Calculations on CdHg2MgTe4 (No. 121) with phonons at Γ and the response to a field (r²SCAN+rVV10) yield an ε_static as supplied to AMSET of 14.7 and an effective polar-optical-phonon (POP) energy of 12 meV.
With r²SCAN+U+rVV10, we obtain for CuTmO3 (No. 62) a density of 9.00 g/cm3 and an energy relative to the most stable decomposition products of 54 meV/atom.
Calculations on Ta3Sb (Pm-3n) with r²SCAN+Gutzwiller yield a Gutzwiller mass enhancement m*/m of 1.03.
With r²SCAN with the coupling to phonons, we obtain for V6GeAs (No. 200) (spin-orbit: if heavy) a Sommerfeld constant from r2SCAN with any spin-orbit coupling correction included of 32.85 mJ/(mol K²).
With DFT-r2SCAN, we obtain for the (10-11) surface plane of Ti3Sc4O12 (No. 160) an E_surf of 0.9 J/m².
With DFT-r2SCAN, we obtain for Ga9Rh2Sc (No. 87) a magnetic moment per atom of 0.0 μ_B/atom.
Calculations on the (001) surface plane of Al4Ru2Si (No. 62) with DFT-r2SCAN yield an E_vac − EF of 4.6 eV.
With DFT-r2SCAN, we obtain for Hf2CN4 (No. 164) (remark: without LO-TO splitting) a maximum zone-center phonon frequency (no LO-TO splitting) of 2112 1/cm.
Calculations on the (010) surface of ZnBe2Se3 (Imm2) with DFT-r2SCAN yield an E_surf of 0.5 J/m².
Calculations on CaHo6FeNi8Sb8 (F-43m) with DFT-r2SCAN yield an enthalpy of formation of -0.8 eV atom⁻¹.
With HSE06+D3, we obtain for SnNaRbSbBr (No. 160) an enthalpy of formation of -0.9 eV atom⁻¹.
With DFT-r2SCAN, we obtain for TiV3C4 (R-3m) an incompressibility of 307 GPa.